Simulation summary

amorphous SiO2 with a surface OH concentration of 4.1 × 10¹⁴ cm⁻², etch step (*O)2Si(OH)2 + HF(g) + NH3(g) → (*O)SiF(OH)2 + *OH + NH3(g) (HF breaking the Si-O back bond, with NH3 as the proton's relay), at a site where one Si atom starts bonded to O at 1.60, O at 1.63, O at 1.64, O at 1.64 Å, 1.45 nm² cell
functional: rev-vdW-DF2//r2SCAN+rVV10
remark: not checked against measurements; one patch of a glass that a learned potential made; one site of one small amorphous model; the surface is metastable, as it has a lower form
overall reaction energy, separated reactants to separated products: -0.46 eV
ΔE_rxn (separated reactants → separated products, most favourable site found): -0.81 eV
energy of reaction from the isolated reactants to the adsorbed products, without desorption: -1.16 eV

a free-standing (101) film of 6 cation layers cut from tetragonal (P42/nmc) Hf0.5Zr0.5O2, indexed on a 3.6 × 3.6 × 5.2 Å cell, Hf and Zr in alternate planes, 1×2 cell, bare, doped with 1 Si for Hf per 90 Å² cell, dopants in the second cation layer at the face with the lower vacuum level before doping
functional: PBEsol on r2SCAN+rVV10 geometries
remark: the same calculation in r2SCAN+rVV10 missed its lab check
seg. energy vs. mid-slab position (negative = favourable): -0.102 eV per Si

4H-SiC [P63mc, hexagonal], silicon-site scandium next to a carbon vacancy defect, 4H polytype, charge -2, spin 1/2, on the hexagonal site of C and the quasi-cubic site of Si, about Cs symmetry, nucleus: Si with 4 C at 1.85 to 1.89 Å, 5.25 Å from the atom with the most spin, mean of 2 alike
functional: PBEsol on HSE06 geometries
Voronoi atomic spin population ρ: 0.007 electrons

reaction H2* + Cl* → HCl* + H* on Si-terminated tetragonal WSi2(112) precovered with 8.0 Cl per nm², 1.24 nm² cell
functional: optB88-vdW//rev-vdW-DF2
remark: the same calculation in rev-vdW-DF2 missed its lab check on clean surfaces' barriers; the layer has a lower arrangement that the search missed; the barrier may be too high, as the path starts above the reactants' lowest state; the surface itself rearranges; may include a further rebuilding of the surface; DFT didn't follow the whole path
transition-state destabilization relative to the clean surface, both energies referenced to the gas (positive = less stable): 1.14 eV

additional Cl atom in a-Ru80P20, in one cell, at the highest saddle of the easiest endless path, with nearby atoms Ru 2.18, Ru 2.22, Ru 2.23, Ru 2.28, Ru 2.54, Ru 2.71 Å away, without zero-point energy
functional: RPBE on rescaled r2SCAN geometries
remark: not checked against measurements; for H in metallic glasses such barriers are mostly above the measured ones; a learned potential made the glass
activation energy Qp for permeation from gaseous Cl2 on a per-atom basis: 4.67 eV
activation barrier for diffusion: 2.30 eV

O-vacancy defect near the interface of an amorphous HfO2 film on amorphous Al2O3, 4.1 Å into the amorphous HfO2 from interface 1, at a site bonded to 3 Hf, Fermi level at the VBM of amorphous HfO2, against O2 molecules
functional: HISS
remark: one site in one model; not checked against measurements
defect formation energy in charge state +1: 3.14 eV
defect formation energy in charge state 0: 7.23 eV
defect formation energy in charge state -1: 12.84 eV
defect formation energy in charge state -2: 18.62 eV

zinc blende ZnO with Zr on 2.08% of the cation sites and compensating vacancies on 2.08% of the cation sites, stress-free, one quasi-random Zn46ZrO48 cell
functional: r2SCAN+rVV10
Bader charge of Zn (average): 1.28 e
Bader charge of Zr (average): 2.51 e
Bader charge of O (average): -1.28 e

amorphous In-Ga-O with In:Ga = 2:1, O atom (bonded to 4 In; 3.21 Å from the defect) at interstitial H (charge -1; as a hydroxyl; nearest metals In at 2.4 Å, In at 2.5 Å, In at 2.5 Å, In at 2.9 Å and Ga at 3.2 Å)
functional: LAK on r2SCAN geometries
remark: such values missed their lab check; a learned potential made the glass; it may ionize in a larger cell; metals trap two of the electrons, and in HSE06 such forms are almost never as stable as charge +1; includes a lasting rearrangement of the glass; the sign means little, as η is near 1
NQCC C_Q for ¹⁷O: -2.08 MHz

CoPtO2 [R-3m, rhombohedral]
functional: r2SCAN meta-GGA
remark: not checked against measurements
SF, summed over both spins: 13.8 Å⁻²
mean Fermi velocity vF: 10.5 ×10⁵ m/s
Fermi-level DOS per atom: 0.0855 states/(eV atom)

hydrogenated a-SiC containing 42 atom % H (Si40C44H60 supercell), reaction Si-Si + H2S → Si-SH + H-Si of one molecule with one Si-Si bond, at one 2.39 Å bond picked for a low product, with the attacked Si bonded to 2 C and 2 Si, and the leaving Si to 1 H, 2 C and 1 Si at angles of 98°, 116° and 116° to the bond
functional: PBE0-D3(BJ) on r2SCAN+rVV10 geometries
remark: not checked against measurements; the glass is a bond-switching model
encounter complex energy relative to the infinitely separated molecule and glass: 0.09 eV

2H-MoS2, sulfur-site nitrogen next to molybdenum-site rhenium, 2H polytype, at the measured lattice, charge 0, Cs symmetry, local vibrational mode: the 4th highest of 4, mostly of atoms other than the defect's N, in a phonon gap
functional: r2SCAN meta-GGA
remark: its lab check passed, but had no case like this
harmonic frequency: 248 cm-1

N_O defect near the interface between amorphous HfO2 and the amorphous InGaZn4O7 beneath it, 6.5 Å into the amorphous InGaZn4O7 from interface 2, at a site bonded to 1 Ga + 1 In + 2 Zn
functional: r2SCAN meta-GGA
remark: one site in one model; a metastable level in HSE06; the glass itself may hold the carrier; includes a wider rearrangement of the stack; not converged with the cell's size; an unsure charge correction; the same calculation in HSE06 missed its lab check
Et − Ev (+4/+3), a-InGaZn4O7: 0.94 eV
Et − Ev (+3/+2), a-InGaZn4O7: 1.03 eV

zincblende Ge0.5Si0.5 [F-43m, cubic], iron at an interstitial site, ordered model, charge +1, 3 unpaired electrons
functional: r2SCAN + T-matrix
remark: not checked against measurements; leaves out scattering by the defect's spin or reorientation; rough, as its electronic state depends on the k-points; the real, disordered material conducts heat much less well
ν_res, lowest resonant scattering frequency of phonons, sharp or broad, from phase shifts: 2.0 THz

diamond cubic Si [Fd-3m], B on Si's site next to Te on Si's site, charge 0, spin 1/2, about Cs symmetry, nucleus: Si with 4 Si at 2.36 Å, 4.5 Å from the atom with the most spin
functional: HSE06 hybrid DFT
remark: the cell is far too small for this state; sensitive to the k-mesh; the isotropic part lacks core polarization
²⁹Si HFC Axx (principal value of smallest magnitude): -19.1 MHz
²⁹Si A-tensor principal component of second-largest magnitude: -19.4 MHz
largest-magnitude principal component of A(²⁹Si): -19.5 MHz

interstitial H near Si3N4-covered polar faces of GaN, 3.7 Å into the GaN from interface 1, the Ga face, (0001), of GaN against Si3N4, bonded to 1 N at charge +1, bonded to 2 Ga at charge -1
functional: HSE06 hybrid DFT
remark: one site in one model; a metastable level; the H stays a proton, with its electrons on the stack's own atoms; its depth differs with its charge; this method missed its lab check
0/-1 trap level above the GaN valence band edge: 2.39 eV
CTL (0/-1) depth below the GaN CBM: 0.82 eV
Et − Ev (0/-1), a-Si3N4: 1.84 eV
trap depth below the conduction band of amorphous Si3N4, 0/-1 transition: 2.61 eV

monoclinic Ga2O3, gallium-site silver, charge 0, spin 1, on the Ga site with 6 O at a mean 2.00 Å, about Cs symmetry, nucleus: O with 2 Ga at 1.81 to 1.82 Å and 1 Ag at 2.08 Å, 2.08 Å from the atom with the most spin
functional: r2SCAN on HSE06 geometries
remark: in a test radical the isotropic part was over 25% off the all-electron value
¹⁷O A_iso: -48.2 MHz
electron–nuclear dipolar coupling constant T for ¹⁷O (A∥ = A_iso + 2T): -11.8 MHz

isolated Sn adatom at the B-type step (triangular microfacet) on Cu(111)
functional: transition-state theory on r2SCAN+rVV10
remark: this method missed its lab check on barriers; the prefactor is assumed, and may be tenfold off; only a scale, as the barrier is under 3 kT
exchange rate per path for step descent at 100 °C: 6.1e+10 s⁻¹
exchange rate per path for step descent at 250 °C: 1.4e+11 s⁻¹
exchange rate per path for step descent at 400 °C: 2.2e+11 s⁻¹

wurtzite GaN [P63mc, hexagonal], gallium-site cadmium next to lithium at an interstitial site, in its lowest form at each charge
functional: HSEsol
remark: not checked against measurements
relaxation volume of the defect with charge 0: 12.0 Å^3
strain derivative of the formation energy in charge state 0 under tensile biaxial strain in the (001) plane: -226 meV/%
rate of change of the formation energy with uniaxial-stress tensile strain along [100], q = 0, lowest value over orientations: -79 meV/%
strain derivative of the defect formation energy for uniaxial stress along [100] (tensile strain positive), charge state 0, maximum over defect orientations: -70 meV/%

WC [P-6m2, hexagonal], S trapped at a vacancy of W
functional: r2SCAN meta-GGA
remark: not checked against measurements
log₁₀ cv for 50% S trapping at 100 °C (cv in vacancies per host atom): -74.8
log₁₀ cv for 50% S trapping at 400 °C (cv in vacancies per host atom): -41.7
log₁₀ cv for 50% S trapping at 800 °C (cv in vacancies per host atom): -26.3

gas-phase dissociative electron attachment e⁻ + TiCl3(dmp) → TiCl3⁻ + dmp, dmp: 3-dimethylaminopropyl
functional: B2GP-PLYP-D3(BJ)//ωB97X-D3(BJ)
remark: not checked against measurements
thermochemical threshold at 0 K: 1.01 eV

the reaction N2H4* → NH2NH* + H* on Rh(211) precovered with 1.7 (Cp) per nm², 1.78 nm² cell
functional: rev-vdW-DF2
remark: not checked against measurements; the search may have missed a lower arrangement of the layer
reaction energy E_rxn, non-interacting separate adsorbates: -0.48 eV

reaction MoO2(acac)2(g) + 1/2 CH3OH(g) → Mo(s) + 13/2 CO(g) + 4 CH4(g), acac: acetylacetonate
functional: CCSD(T) with measured sublimation enthalpies
enthalpy of reaction at 298 K: 2.88 eV

(110) face of In0.5Ga0.5As with no adsorbed species, recoil ejection of In from the surface, kick 25° from the outward normal at a random open azimuth to the In atom, which has 3 In-As bonds to the surface and lies 0.71 Å below the highest atom, 1.46 nm² cell at 0 K
functional: PBEsol on r2SCAN geometries
remark: not checked against measurements
energy to remove a neutral In atom to infinity without relaxation: 5.65 eV

gas-phase protolysis ScCp2Cl + HCOOH → Sc(HCOO)CpCl + CpH
functional: r2SCAN-D4//ωB97X-D3(BJ)
remark: the same calculation in ωB97M-V missed its lab check on transition metals' reaction enthalpies
ΔH_rxn at 298 K: -43.4 kJ/mol